Calculated properties

Crystal  Theory  Remark  Result
crystalline Ti₃TaN₄ in contact with HfO₂  r²SCAN  a learned potential made the glass  work function of the parted electrode 2.752 eV; unrelaxed work of separation 1.908 J/m²
crystalline TaTiN₂ in contact with Al₂O₃, with 4.5 interfacial O atoms per nm²  r²SCAN  a learned potential made the glass  work function of the parted electrode 5.983 eV